Calculated properties

Calculations on trigonal O6PdPtTe (space group P-31c) (at 600 K) with r2SCAN yield a lattice thermal conductivity within one 100 nm grain (a) of 6.0 W/(m K), a lattice thermal conductivity within one 100 nm grain (b) of 6.0 W/(m K) and a lattice thermal conductivity within one 100 nm grain (c) of 3.0 W/(m K).